r2SCAN with a full core hole gives an O atom (neighbours Ga at 1.84 Å (which has 4 O), In at 2.10 Å (6 O), In at 2.20 Å (5 O)) in InGaZnO4 (amorphous) (defect-free, melt-quenched sample 5, broadened by 1 eV, energy scale aligned to the experimental peak of ZnO) (remark: such values missed their lab check; a learned potential made the glass) an E_onset (O K-edge, σ = 0.25 Mb) of 531.98 eV, a normalized first moment of the O K-edge XAS spectrum over 528–548 eV of 538.44 eV, an O K-edge XANES peak energy (peak 1 of 4) of 533.7 eV, a photon energy of O K-edge absorption peak 2 of 4 of 536.0 eV, an E_peak (O K-edge absorption, peak 3 of 4) of 537.9 eV and an E_peak (O K-edge XAS, peak 4 of 4) of 544.4 eV.